DFT results

| Compound | System | Method | Remark | Initial-state O 1s binding-energy shift (relative to its element's mean in the defect-free film) [eV] | Initial-state O 1s binding-energy shift (relative to the same atom without the defect) [eV] |
|---|---|---|---|---|---|
| amorphous InGaZnO4 | O atom (bonded to 1 In, 1 Ga and 1 Zn; to 2 In, 1 Ga and 1 Zn without the defect; 2.54 Å from the defect) at an O vacancy holding two H (charge +2; as one H on metal and a hydroxyl; the missing O was bonded to 2 In and 1 Zn; nearest metals In at 2.0 Å, In at 2.3 Å, Zn at 2.7 Å, Ga at 3.4 Å and Ga at 3.6 Å) | r2SCAN | not checked against measurements; a learned potential made the glass; the structure isn't a minimum in HSE06; without the cell's charged background, about 0.2 eV higher per unit of positive charge; with the core hole its sign may differ | 0.18 | 0.01 |